Computed values

Formula & Space group & Case & Theory & Remark & Result \\
\hline
PbWO4 (lead tungstate) & C2/c & neutral tungsten antisite on the lead site, 24 atoms/cell & GGA-PBE & - & net spin moment of the cell 2 μB; largest spin moment on one atom 1.597 μB \\
willemite-II silicon nitride & - & neutral nitrogen monovacancy, 28 atoms/cell & PBE+D4 & - & net spin moment of the cell 0.999 μB; largest spin moment on one atom 0.093 μB \\
Cd2Sn2GeO8 & P-1 & Cr substituting for Sn, 1 in 4 & GGA-PBEsol & doubtful: it relaxed to a cell whose proportions differ from the given one's by over 8% & net spin moment of the cell 1.924 μB; largest spin moment on one atom 1.849 μB \\
Al2MgS2Se2 & R-3m & copper on the magnesium site, ε_biaxial = -2.4%, strain plane (0001) in the ordered-cell basis, doping level 1/4 & PBE+D3 & doubtful & net spin moment of the cell 1 μB; largest spin moment on one atom 0.366 μB \\
Li2NbO6Ta & R3 & tungsten on the niobium site, sublattice concentration 1/4 & GGA-PBE & doubtful & net spin moment of the cell 0.333 μB; largest spin moment on one atom 0.181 μB \\
Au2O4Sr & I41/a & neutral gold monovacancy, 28 atoms/cell & GGA-PBEsol & - & net spin moment of the cell 3 μB; largest spin moment on one atom 0.410 μB \\
MnS (manganese sulfide) & I-4m2 & neutral sulfur self-interstitial, 32 atoms/cell & DFT-LDA & - & net spin moment of the cell 0.000 μB; largest spin moment on one atom 4.457 μB \\
YScAl4N6 & Cm & neutral Al vacancy (site 2 of 2), 36-atom cell & r²SCAN & - & net spin moment of the cell 3 μB; largest spin moment on one atom 0.515 μB \\
Ga2O8Sc2Si & C2/m & neutral interstitial lithium, 39 atoms/cell & optB86b-vdW & doubtful & net spin moment of the cell 0.165 μB; largest spin moment on one atom 0.031 μB \\
CO2 (carbon dioxide) & P3121 & boron on the carbon site, sublattice concentration 1/18 & r²SCAN & - & net spin moment of the cell 1 μB; largest spin moment on one atom 0.092 μB \\
Ta2O5 (tantalum pentoxide) & Pbam & zirconium on the tantalum site, sublattice concentration 1/8 & GGA-PBEsol & - & net spin moment of the cell 1.005 μB; largest spin moment on one atom 0.106 μB \\
HfTiO4 (hafnium titanate) & Pmma & nitrogen on the oxygen site (next to 3 Hf), with 6.25% nitrogen & GGA-PBE & - & net spin moment of the cell 1 μB; largest spin moment on one atom 0.594 μB \\
GaInSe2 & P-3m1 & lead on the indium site, sublattice concentration 1/8 & r²SCAN+D3(BJ) & doubtful: the moment doesn't fit the electron count, so bands are partly filled on this k-mesh & net spin moment of the cell 0.757 μB; largest spin moment on one atom 0.120 μB \\
pyrite cobalt disulfide & - & selenium on the sulfur site, with 6.25% selenium & optB88-vdW & doubtful & net spin moment of the cell 6.649 μB \\
Al2AsSb & P1 & sulfur on the arsenic site (site 3 of 3), sublattice concentration 1/6 & PBE+D3 & doubtful & net spin moment of the cell 0.000 μB; largest spin moment on one atom 0.000 μB \\
AlGaO6Sc2 & R3 & tin on the gallium site, sublattice concentration 1/4 & r²SCAN & - & net spin moment of the cell 1 μB; largest spin moment on one atom 0.156 μB \\
LaLuO8Ta2 & C2 & hafnium on the tantalum site (site 1 of 2), sublattice concentration 1/4 & GGA-PBE & - & net spin moment of the cell 0.969 μB; largest spin moment on one atom 0.164 μB \\
Ge3Si3N8 & R3 & Se substituting for N (next to 3 Ge), 1 in 16 & GGA-PBEsol & doubtful & net spin moment of the cell 0.408 μB; largest spin moment on one atom 0.031 μB \\
ScAlO3 (scandium aluminate) & R32 & fluorine on the oxygen site (next to 2 Al and 2 Sc), sublattice concentration 1/24 & r²SCAN & doubtful & net spin moment of the cell 0.000 μB; largest spin moment on one atom 0.000 μB \\
GeN8Si5 & Pm & gallium on the silicon site (site 4 of 5), with 10% gallium & GGA-PBEsol & doubtful: the moment doesn't fit the electron count, so bands are partly filled on this k-mesh & net spin moment of the cell 0.667 μB; largest spin moment on one atom 0.127 μB \\
MgZnO2 & P3m1 & N substituting for O (next to 1 Mg and 3 Zn), under +2.4% of biaxial strain in the (0001) plane, 16.7% N & revTPSS & - & net spin moment of the cell 1 μB; largest spin moment on one atom 0.462 μB \\
α-CdSO4 & Pmn21 & In substituting for Cd, 1 in 4 & GGA-PBE & doubtful & net spin moment of the cell 0.329 μB; largest spin moment on one atom 0.078 μB \\
spinel CdGa2O4 & Fd-3m & neutral Cd-on-Ga antisite, 28-atom cell & r²SCAN+D3(BJ) & - & net spin moment of the cell 1 μB; largest spin moment on one atom 0.136 μB \\
AlGa2P3 & P3m1 & neutral gallium monovacancy (site 3 of 4), 48 atoms/cell & MS2 & doubtful & net spin moment of the cell 1.082 μB \\
Na6OS5 & P3 & strontium on the sodium site (9-fold site), sublattice concentration 1/18 & GGA-PBE & doubtful & net spin moment of the cell 0.333 μB; largest spin moment on one atom 0.069 μB \\
Ga3AlN4 & Cmmm & C substituting for N (next to 1 Al and 5 Ga), 25% C & DFT-LDA & doubtful & net spin moment of the cell 0.065 μB; largest spin moment on one atom 0.031 μB \\
HgS2Zn & P3m1 & antimony on the mercury site (site 2 of 3), sublattice concentration 1/9 & HSEsol & doubtful & net spin moment of the cell 0.500 μB; largest spin moment on one atom 0.102 μB \\
HfZrSi2O8 & I-4m2 & Ga substituting for Si (site 1 of 2), 1 in 6 & GGA-PBEsol & doubtful: the moment doesn't fit the electron count, so bands are partly filled on this k-mesh & net spin moment of the cell 0.768 μB; largest spin moment on one atom 0.077 μB \\
Li2ZnCl4 & I41/amd & Se substituting for Cl, 1 in 16 & GGA-PBEsol & doubtful & net spin moment of the cell 1 μB; largest spin moment on one atom 0.348 μB \\
Sr4SSe3 & R-3m & Bi substituting for S, 1 in 4 & SCAN & - & net spin moment of the cell 1 μB; largest spin moment on one atom 0.458 μB \\
InGa3S6 & R3 & Ge substituting for In, 1 in 4 & GGA-PBE & doubtful & net spin moment of the cell 0.249 μB; largest spin moment on one atom 0.038 μB \\
magnesite (MgCO3) & R-3c & B substituting for C, 12.5% B & DFT-LDA & - & net spin moment of the cell 1 μB; largest spin moment on one atom 0.274 μB \\